HSE06+D3(BJ) predicts that a P(S) center in Sn3Ge2S2Se8 (P-3m1) (substitution level 1/6) has a substitution energy of 2.52 eV.

r2SCAN meta-GGA predicts that the (100) surface of SrMgPdGe2 (I-4m2) (6.4 Å film) has a surface energy of 1.09 J/m².